Computed values

[r²SCAN with HSE06 band edges] InAl3As4 (P-43m), molybdenum interstitial defect (Mo_i), atomically ordered alloy (remark: a lower state may be missing): zero-phonon energy for electron capture at a centre of charge +1 = 1.09 eV, Franck–Condon relaxation energy on electron trapping by the +1 charge state = 0.15 eV, average vibrational quantum for electron capture by a centre of charge +1 = 35 meV, lower bound on the Huang–Rhys factor S for electron capture in charge state +1 = 4.4, classical electron capture barrier ΔEb (initial charge +1) = 1.44 eV, FWHM at 300 K of the luminescence from electron capture by a centre of charge +1 = 0.22 eV
[r²SCAN] zinc-blende ZnS (F-43m), phosphorus-for-sulfur substitution (PS), defect with full tetrahedral symmetry, q = -1: mean P–Zn distance over 4 neighbors of the defect P atom in a 64-site cell with one k-point = 2.261 angstrom, total spin magnetic moment = 0 μB
[HSE06//r²SCAN+rVV10] initially bare 4H-SiC(11-20) slab + 14.9 O nm⁻², reaction O(g) → O(surface), 1.07 nm² surface cell (remark: r2SCAN+rVV10 missed its lab check on metals; a lower structure may exist; a rebuilt layer, which a real surface needn't reach): mean energy change of the reaction on going from zero to this coverage = -6.51 eV
[transition-state theory on HSE06-D3(BJ)//r²SCAN+rVV10] dimerized silicon (100)-(2×1) whose dimers each carry one hydrogen atom and one NH2 group, the latter always on the same side of the row, reaction N-H* + Si2Cl6 → N-Si(SiCl3)Cl2* + HCl (first ligand exchange; SiCl3 = trichlorosilyl), 1.18 nm² supercell (remark: r2SCAN+rVV10 missed its lab check on barriers): log10 reaction rate (s⁻¹ per free site, from the gas, 1 Torr, 200 °C) = 3.4, log10 reaction rate (s⁻¹ per free site, from the gas, 1 Torr, 300 °C) = 2.6, log10 reaction rate (s⁻¹ per free site, from the gas, 1 Torr, 400 °C) = 2.1
[HSE06] HfSiO4 (I41/amd), Al on Si's site next to interstitial H, charge -1, spin 1/2, about C1 symmetry, nucleus: O with 1 Si at 1.64 Å and 2 Hf at 2.15 to 2.19 Å, 2.1 Å from the atom with the most spin (remark: this charge is never the stable one): isotropic hyperfine parameter a for ¹⁷O = -36.2 MHz, ¹⁷O dipolar hyperfine coupling T (A∥ = a_iso + 2T) = -9.08 MHz, quadrupolar coupling constant χ of oxygen-17 = -2.86 MHz, asymmetry parameter η = 0.84, spin density integrated over the atom's Voronoi cell = 0.051 electrons, local s-channel spin population (PAW-sphere projection) = 0.004 electrons
[optB86b-vdW on r²SCAN geometries] Nb4N3 (I4/mmm), vacancy-assisted rhenium migration, Nb-site substitutional–vacancy pair, vacancy also on the Nb site (remark: the same calculation in r2SCAN missed its lab check): activation energy for diffusion with a frozen-in vacancy concentration = 3.42 eV
[DLPNO-CCSD(T)/CBS//B3LYP-D4 plus ωB97M-V/SMD solvation] splitting of Si(OH)3–CH3 (a cluster mimicking low-k organosilica) at the Si–C bond by HF2⁻ under aqueous conditions, 2 additional explicit H₂O, etchant at 1 mol L⁻¹, associative reaction path (remark: this method missed its lab check): G(reactant complex) − G(separated reactants) at 25 °C = 7.6 kJ/mol, Gibbs free energy change at 25 °C from the separated reactants to transition state 1 (Si-F bond-forming step) = 55.7 kJ/mol, ΔG(separated reactants → intermediate adduct) at 25 °C = 43.4 kJ/mol, G(TS2) − ΣG(isolated reactants) for Si–C bond breaking with H transfer at 25 °C = 154.6 kJ/mol, G(product complex) − G(separated reactants) at 25 °C = -94.9 kJ/mol
[r²SCAN+rVV10] a single Au adatom on monolayer 1T-HfSe2 (remark: may depend on the cell and k-mesh): minimum adatom–Se distance at the TS of the lowest-barrier hop = 2.39 angstrom, adatom height at the transition state of the easiest hop, relative to the clean surface's outermost atom = 0.77 angstrom, QTAIM (Bader) charge at the saddle point of the lowest-barrier hop = -0.06 e, adatom spin moment magnitude (Hirshfeld) at the lowest-barrier hopping saddle point = 0.00 μB
[r²SCAN] a-In–Ga–Zn–O with cation ratio In:Ga:Zn = 1:1:4, In atom (bonded to 6 O; 2.13 Å from the defect) at an O vacancy with one H 4.2 Å away (charge -1; as H on metal; the missing O was bonded to 4 Zn; the metals nearest to the vacant site are Zn at 1.5 Å, Zn at 1.7 Å, In at 2.1 Å, Zn at 2.7 Å and Zn at 3.3 Å) (remark: such values missed their lab check, which had only other elements; a learned potential made the glass; it may ionize in a larger cell; metals trap two of the electrons, and in HSE06 such forms are almost never as stable as charge +1): ¹¹⁵In nuclear quadrupole coupling constant (C_Q) = 287 MHz, electric field gradient asymmetry parameter = 0.80
[r²SCAN+rVV10] layered hexagonal (held flat) ZnO with Na on 4.17% of the cation sites and Al on 4.17% of the cation sites, stress-free, one quasi-random Zn44Na2Al2O48 cell: volume/cation = 22.37 Å³, lattice parameter ratio c/a = 1.294
[r²SCAN] hafnium on the silicon site near the interface of o-Hf0.5Zr0.5O2(100) on a-SiO2, 2.1 Å deep in the a-SiO2 layer measured from interface 2, bonded to 4 O (remark: one site in one model; shallow levels aren't counted; includes a wider rearrangement of the stack; its depth differs with its charge): stable charge state with the Fermi level at the VBM of orthorhombic Hf0.5Zr0.5O2 = 3 e, stable charge q for EF at the CBM of orthorhombic Hf0.5Zr0.5O2 = 0.00 e
[PBEsol on HSE06 geometries] beta-Si3N4 (P63/m), Ag on Si's site, charge +1, spin 2, about Cs symmetry, nucleus: Si with 4 N at 1.71 to 1.76 Å, 1.76 Å from the atom with the most spin, the higher in axial coupling's size of 2 such (remark: the ground state is unsure): spin density integrated over the atom's Voronoi cell = 0.011 electrons